Simulation summary

Crystal, Case, Theory, Remark, Result
amorphous InGaZnO₄, "O atom (bonded to 1 In, 1 Ga and 2 Zn; 3.04 Å from the defect) at an O vacancy holding one H (charge +1; as H on metal; the missing O was bonded to 2 Ga and 1 Zn; nearest metals Ga at 1.9 Å, Zn at 2.4 Å, Ga at 2.9 Å, Ga at 3.0 Å and In at 3.5 Å)", HSE06 on r2SCAN geometries, such values missed their lab check; a learned potential made the glass, ¹⁷O quadrupole coupling C_Q (eQV_zz/h) 2.17 MHz
a-In–Ga–Zn–O with cation ratio In:Ga:Zn = 3:1:2, "O atom (neighbours Ga at 1.85 Å (which has 4 O), In at 2.03 Å (5 O), In at 2.08 Å (5 O); 3.81 Å from the defect) at interstitial H (charge -1; as H on metal; nearest metals Zn at 1.7 Å, In at 1.9 Å, Ga at 2.4 Å, Zn at 3.2 Å and In at 3.3 Å)", LAK on r2SCAN geometries, such values missed their lab check; a learned potential made the glass; usually not the lowest form at this charge, ¹⁷O quadrupole coupling C_Q (eQV_zz/h) 3.88 MHz; quadrupolar asymmetry parameter η_Q 0.40
a-In–Ga–Zn–O with cation ratio In:Ga:Zn = 2:1:1, "O atom (bonded to 3 In and 1 Zn; 3.33 Å from the defect) at interstitial H (charge -1; as a hydroxyl; nearest metals In at 2.6 Å, In at 2.7 Å, Zn at 2.8 Å, Ga at 2.8 Å and Zn at 3.2 Å)", HSE06 on r2SCAN geometries, "such values missed their lab check; a learned potential made the glass; it may ionize in a larger cell; metals trap two of the electrons, and in HSE06 such forms are almost never as stable as charge +1", ¹⁷O quadrupole coupling C_Q (eQV_zz/h) -2.84 MHz
amorphous In-Ga-Zn oxide (In:Ga:Zn = 4:1:1), "O atom (bonded to 2 In and 1 Zn; 3.72 Å from the defect) at interstitial H (charge +1; as a hydroxyl; nearest metals Zn at 2.4 Å, In at 2.5 Å, In at 2.6 Å, In at 2.7 Å and In at 2.7 Å)", LAK on r2SCAN geometries, such values missed their lab check; a learned potential made the glass, ¹⁷O quadrupole coupling C_Q (eQV_zz/h) 4.04 MHz
a-GaZnO (Ga:Zn = 2:1), "O atom (bonded to 3 Ga at 1.86 to 1.90 Å), no defects, quench #1", LAK on r2SCAN geometries, such values missed their lab check; a learned potential made the glass, ¹⁷O quadrupole coupling C_Q (eQV_zz/h) 4.53 MHz
a-In–Ga–Zn–O with cation ratio In:Ga:Zn = 2:2:1, "O atom (bonded to 1 In and 2 Ga; 3.89 Å from the defect) at interstitial H (charge +1; as a hydroxyl; nearest metals Ga at 2.4 Å, In at 2.5 Å, Ga at 2.7 Å, Ga at 2.8 Å and In at 3.2 Å)", LAK on r2SCAN geometries, such values missed their lab check; a learned potential made the glass, ¹⁷O quadrupole coupling C_Q (eQV_zz/h) 4.13 MHz
a-In–Ga–Zn–O with cation ratio In:Ga:Zn = 1:1:2, "O atom (bonded to 2 In and 2 Zn; 3.97 Å from the defect) at an O vacancy (charge 0; the missing O was bonded to 2 Ga and 1 Zn; nearest metals Ga at 1.4 Å, Ga at 1.4 Å, Zn at 2.1 Å, In at 3.1 Å and Zn at 3.2 Å)", HSE06 on r2SCAN geometries, such values missed their lab check; a learned potential made the glass, ¹⁷O quadrupole coupling C_Q (eQV_zz/h) -2.03 MHz
a-In–Ga–Zn–O with cation ratio In:Ga:Zn = 2:1:3, "O atom (bonded to 3 In and 1 Ga at 1.91 to 2.34 Å), no defects, quench #1", r²SCAN, such values missed their lab check; a learned potential made the glass, ¹⁷O quadrupole coupling C_Q (eQV_zz/h) 2.57 MHz; quadrupolar asymmetry parameter η_Q 0.53
amorphous In-Ga-Zn oxide (In:Ga:Zn = 4:2:3), "O atom (bonded to 3 In and 1 Ga; 2.98 Å from the defect) at an O vacancy (charge 0; the missing O was bonded to 1 In and 2 Ga; nearest metals Ga at 1.5 Å, In at 1.7 Å, Ga at 2.9 Å, In at 3.0 Å and Zn at 3.2 Å)", HSE06 on r2SCAN geometries, such values missed their lab check; a learned potential made the glass, ¹⁷O quadrupole coupling C_Q (eQV_zz/h) 1.66 MHz
a-In–Ga–Zn–O with cation ratio In:Ga:Zn = 10:1:1, "O atom (bonded to 4 In; to 3 In without the defect; 3.89 Å from the defect) at an O vacancy holding two H (charge 0; as two H on metals; the missing O was bonded to 3 In and 1 Zn; nearest metals In at 2.1 Å, In at 2.2 Å, Zn at 2.3 Å, In at 3.1 Å and In at 3.2 Å)", LAK on r2SCAN geometries, such values missed their lab check; a learned potential made the glass, ¹⁷O quadrupole coupling C_Q (eQV_zz/h) 3.41 MHz
amorphous In₂O₃, "O atom (bonded to 3 In; 2.04 Å from the defect) at interstitial H (charge +1; as a hydroxyl; nearest metals In at 2.5 Å, In at 2.6 Å, In at 2.9 Å, In at 3.1 Å and In at 3.3 Å)", r²SCAN, "such values missed their lab check; a learned potential made the glass; the structure isn't a minimum in HSE06; the sign means little, as η is near 1", ¹⁷O quadrupole coupling C_Q (eQV_zz/h) 4.75 MHz; quadrupolar asymmetry parameter η_Q 0.94